Compound	Symmetry	System	Method	Remark	Result
Cu$_{2}$NiBa	R$\bar{3}$m	-	PBEsol	-	N(E) within ~0.2 eV of E$_{F}$ 0.565 states/eV per atom; average electron speed at the Fermi level 4.552 10⁵ m/s; VRH shear modulus G 24.30 GPa; Young's modulus E in the Hill approximation 64.82 GPa; C$_{11}$ 151.7 GPa; C$_{12}$ 57.70 GPa
RhCaBr$_{6}$	R$\bar{3}$	-	r²SCAN	-	N(E) within ~0.2 eV of E$_{F}$ 0.794 states/eV per atom
RhMgSr$_{2}$O$_{6}$	R$\bar{3}$	-	r²SCAN	doubtful: a missing or small moment may come from starting with too little spin, or none	N(E) within ~0.2 eV of E$_{F}$ 0.744 states/eV per atom
Hf4AuCdC2	P-6m2	on the lattice of Hf4AuZnC2	r²SCAN	-	N(E) within ~0.2 eV of E$_{F}$ 0.447 states/eV per atom
Zr$_{3}$HfSb$_{2}$P$_{2}$	P3m1	-	vdW-DF	-	N(E) within ~0.2 eV of E$_{F}$ 0.258 states/eV per atom
PtMn$_{3}$Fe$_{2}$	P$\bar{3}$m1	-1.2% (0001) biaxial strain	PBEsol	-	N(E) within ~0.2 eV of E$_{F}$ 0.824 states/eV per atom; near-E$_{F}$ spin polarization 71.34 %; maximum local spin moment 2.561 μ_B; direction-averaged in-plane stress σ$_{ip}$ (positive for tension) -6.023 GPa
SnAuCo$_{2}$	P4/mmm	+2% (100) biaxial strain	MVS	-	N(E) within ~0.2 eV of E$_{F}$ 1.254 states/eV per atom; average electron speed at the Fermi level 2.402 10⁵ m/s; near-E$_{F}$ spin polarization -71.54 %; maximum local spin moment 1.527 μ_B
Re$_{2}$PtSe$_{2}$Te$_{4}$	P$\bar{6}$m2	-	vdW-DF	-	N(E) within ~0.2 eV of E$_{F}$ 0.873 states/eV per atom; maximum local spin moment 0.000 μ_B
Fe5Al4Si	P4/mmm	-	PBEsol	-	N(E) within ~0.2 eV of E$_{F}$ 0.997 states/eV per atom; near-E$_{F}$ spin polarization -55.72 %; maximum local spin moment 0.736 μ_B
Ru$_{3}$Si$_{2}$B$_{2}$	Cmmm	-	LDA	-	N(E) within ~0.2 eV of E$_{F}$ 0.317 states/eV per atom
Ga$_{2}$Co$_{2}$Se$_{5}$	P$\bar{3}$m1	at 4.5 GPa	v2-sregTM	doubtful	N(E) within ~0.2 eV of E$_{F}$ 0.224 states/eV per atom
SnIn$_{2}$O	P6$_{3}$/mmc	-	r²SCAN	-	N(E) within ~0.2 eV of E$_{F}$ 0.323 states/eV per atom
Pd$_{2}$GdSi$_{2}$	I4/mmm	-4.5% uniaxial strain parallel to [001]	HSE06	-	N(E) within ~0.2 eV of E$_{F}$ 0.321 states/eV per atom; near-E$_{F}$ spin polarization -1.35 %; maximum local spin moment 7.105 μ_B
BiAuCa	P6$_{3}$mc	under biaxial strain of +3% in the (0001) plane, other dimensions fixed	PBEsol	-	N(E) within ~0.2 eV of E$_{F}$ 0.176 states/eV per atom; energy relative to the unstrained structure 21.61 meV per atom; direction-averaged in-plane stress σ$_{ip}$ (positive for tension) 4.209 GPa
CdPtSr$_{2}$	R3m	-	HSE06	-	N(E) within ~0.2 eV of E$_{F}$ 0.518 states/eV per atom
GaCoVRu	F$\bar{4}$3m	-	r²SCAN	-	N(E) within ~0.2 eV of E$_{F}$ 0.583 states/eV per atom; average electron speed at the Fermi level 2.431 10⁵ m/s; near-E$_{F}$ spin polarization 91.82 %; maximum local spin moment 1.151 μ_B
Au2Nb2SeS5	Cm	-	LAK	-	N(E) within ~0.2 eV of E$_{F}$ 0.027 states/eV per atom
Cu$_{2}$Ag$_{2}$EuLaGe$_{4}$	C222	-	r²SCAN	-	N(E) within ~0.2 eV of E$_{F}$ 0.584 states/eV per atom; near-E$_{F}$ spin polarization 53.30 %; VRH shear modulus G 47.43 GPa; Young's modulus E in the Hill approximation 120.5 GPa; maximum local spin moment 6.822 μ_B; Poisson's ratio (Voigt–Reuss–Hill average) 0.270
full-Heusler InFeCo$_{2}$	-	-	r2SCAN+SOC	-	N(E) within ~0.2 eV of E$_{F}$ 0.633 states/eV per atom; maximum local spin moment 3.027 μ_B; largest magnitude of the atomic orbital moment μ$_{L}$ 0.051 μ_B
Mo$_{5}$NbTi	Fmm2	+0.5% uniaxial strain parallel to [010]	r²SCAN	-	N(E) within ~0.2 eV of E$_{F}$ 0.794 states/eV per atom; energy relative to the unstrained structure 0.253 meV per atom; longitudinal stress in uniaxial tension (+) or compression (−) 1.171 GPa
Fe$_{3}$CrTe$_{4}$	P$\bar{4}$3m	-	LDA	doubtful	N(E) within ~0.2 eV of E$_{F}$ 1.554 states/eV per atom; near-E$_{F}$ spin polarization -47.71 %; maximum local spin moment 2.436 μ_B
rutile WO2	P42/mnm	+1% biaxial strain in the (100) plane	SCAN	-	N(E) within ~0.2 eV of E$_{F}$ 0.299 states/eV per atom; energy relative to the unstrained structure 2.205 meV per atom; direction-averaged in-plane stress σ$_{ip}$ (positive for tension) 3.646 GPa
Ge$_{2}$SnTe$_{4}$	C2/m	-	GAM	-	N(E) within ~0.2 eV of E$_{F}$ 0.314 states/eV per atom
Ag$_{3}$V	Pm$\bar{3}$m	-	r2SCAN+rVV10	-	N(E) within ~0.2 eV of E$_{F}$ 0.501 states/eV per atom; average electron speed at the Fermi level 3.936 10⁵ m/s; near-E$_{F}$ spin polarization 24.79 %; maximum local spin moment 2.786 μ_B